{"formula": "polar orthorhombic (Pca21) Hf0.5Zr0.5O2 with Al on 3.12% of the cation sites and F on 1.56% of the anion sites", "case": "fully relaxed, one Zr16Hf15AlO63F SQS, uniform shift-across (SA) switching path through Pbcm, O passing through the cation planes", "xc": "r²SCAN+rVV10", "average displacement of the anions with respect to the cations [Å]": 0.725, "path-averaged Z* per anion [e]": -2.00}
{"formula": "polar orthorhombic (Pca21) Hf0.5Zr0.5O2 with Ce on 6.25% of the cation sites", "case": "(111) film at -2% biaxial strain, one quasi-random Hf15Zr15Ce2O64 cell, uniform polarization reversal through the tetragonal structure", "xc": "r²SCAN+rVV10", "average displacement of the anions with respect to the cations [Å]": 0.589, "path-averaged Z* per anion [e]": -1.96}
{"formula": "Ca-substituted polar orthorhombic ZrO2 with Ca on 3.12% of cation sites and 1.56% of the O sites vacant to compensate it", "case": "film orientation (111), biaxial strain -1%, one Zr31CaO63 SQS, switching path: uniform, polar ↔ spacer layer swap", "xc": "r²SCAN+rVV10", "average displacement of the anions with respect to the cations [Å]": 0.550, "path-averaged Z* per anion [e]": -1.98}
{"formula": "Y,Ti-codoped polar orthorhombic (Pca2_1) HfO2 with Y on 6.25% and Ti on 3.12% of the cation sites and compensating vacancies on 1.56% of the O sites", "case": "zero stress, single Hf29Y2TiO63 SQS cell, homogeneous polarization switching with polar and spacer layers interchanged", "xc": "r²SCAN+rVV10", "average displacement of the anions with respect to the cations [Å]": 0.542, "path-averaged Z* per anion [e]": -1.94}
{"formula": "Ba-substituted polar orthorhombic HfO2 with Ba on 3.12% of cation sites and 1.56% of the O sites vacant to compensate it", "case": "biaxially strained (-1%) (001) film, single Hf31BaO63 SQS, coherent polarization reversal, O-crossing path through Pbcm (cation planes traversed)", "xc": "r²SCAN+rVV10", "average displacement of the anions with respect to the cations [Å]": 0.660, "path-averaged Z* per anion [e]": -2.02}
{"formula": "La-doped wurtzite AlN with La on 33.3% of cation sites", "case": "(0001)-oriented film at -2% epitaxial strain, biaxial, one Al32La16N48 special quasirandom structure, uniform switching through the hexagonal layered (h-BN-type) phase", "xc": "r²SCAN+rVV10", "average displacement of the anions with respect to the cations [Å]": 1.369, "path-averaged Z* per anion [e]": -2.90}
{"formula": "Hf0.5Zr0.5O2, polar orthorhombic phase (Pca21)", "case": "(111)-oriented film at +2% epitaxial strain, biaxial, one Hf16Zr16O64 special quasirandom structure, uniform switching through the t-phase", "xc": "r²SCAN+rVV10", "average displacement of the anions with respect to the cations [Å]": 0.530, "path-averaged Z* per anion [e]": -1.95}
{"formula": "polar orthorhombic (Pca21) HfO2 with uncompensated vacancies on 1.56% of the O sites", "case": "(001) film at -2% biaxial strain, Hf32O63 cell, uniform polarization reversal with the polar and spacer layers swapping roles", "xc": "r²SCAN+rVV10", "average displacement of the anions with respect to the cations [Å]": 0.601, "path-averaged Z* per anion [e]": -2.05}
{"formula": "polar Pca2₁ phase of Hf0.5Zr0.5O2 with 6.25 cat.% Ge", "case": "(001)-oriented film at +2% epitaxial strain, biaxial, one Hf15Zr15Ge2O64 special quasirandom structure, uniform switching through the t-phase", "xc": "r²SCAN+rVV10", "remark": "the tetragonal structure is distorted", "average displacement of the anions with respect to the cations [Å]": 0.418, "path-averaged Z* per anion [e]": -1.85}
{"formula": "Be-doped wurtzite ZnO with Be on 33.3% of cation sites", "case": "0 GPa, one Zn32Be16O48 quasirandom supercell, spatially uniform +P to −P switching through P6_3/mmc", "xc": "r²SCAN+rVV10", "average displacement of the anions with respect to the cations [Å]": 1.187, "path-averaged Z* per anion [e]": -1.99}
{"formula": "polar orthorhombic (Pca21) Hf0.5Zr0.5O2 with Mg on 3.12% of the cation sites and compensating vacancies on 1.56% of the O sites", "case": "(001) film at -2% biaxial strain, one quasi-random Zr16Hf15MgO63 cell, uniform polarization reversal with the polar and spacer layers swapping roles", "xc": "r²SCAN+rVV10", "average displacement of the anions with respect to the cations [Å]": 0.574, "path-averaged Z* per anion [e]": -2.03}
{"formula": "polar orthorhombic Hf0.5Zr0.5O2 (space group Pca2_1) with 3.12% of the cations replaced by Y and 3.12% by Ta", "case": "zero external stress, single Hf15Zr15YTaO64 SQS cell, concerted ferroelectric switching via tetragonal geometry", "xc": "r²SCAN+rVV10", "average displacement of the anions with respect to the cations [Å]": 0.572, "path-averaged Z* per anion [e]": -1.96}
{"formula": "Cd-substituted polar orthorhombic Hf0.5Zr0.5O2 with Cd on 6.25% of cation sites and 3.12% of the O sites vacant to compensate it", "case": "zero stress, single Hf15Zr15Cd2O62 SQS cell, homogeneous polarization switching with polar and spacer layers interchanged", "xc": "r²SCAN+rVV10", "average displacement of the anions with respect to the cations [Å]": 0.536, "path-averaged Z* per anion [e]": -1.97}
{"formula": "Al-substituted polar orthorhombic Hf0.5Zr0.5O2 with Al on 6.25% of cation sites and 1.56% of the O sites vacant to compensate it", "case": "film orientation (001), biaxial strain -3%, one Hf15Zr15Al2O63 SQS, switching path: uniform, polar ↔ spacer layer swap", "xc": "r²SCAN+rVV10", "average displacement of the anions with respect to the cations [Å]": 0.514, "path-averaged Z* per anion [e]": -2.07}
{"formula": "polar orthorhombic HfO2 (space group Pca2_1) with 12.5% of the cations replaced by Lu and 12.5% by Ta", "case": "zero stress, single Hf24Lu4Ta4O64 SQS cell, homogeneous polarization switching with polar and spacer layers interchanged", "xc": "r²SCAN+rVV10", "average displacement of the anions with respect to the cations [Å]": 0.572, "path-averaged Z* per anion [e]": -1.95}
{"formula": "HfO2 in the polar orthorhombic Pca2_1 structure doped with Si at 6.25% of cation sites and containing uncompensated O vacancies at 1.56% of O sites", "case": "fully relaxed, one Hf30Si2O63 SQS, uniform shift-across (SA) switching path through Pbcm, O passing through the cation planes", "xc": "r²SCAN+rVV10", "average displacement of the anions with respect to the cations [Å]": 0.792, "path-averaged Z* per anion [e]": -2.08}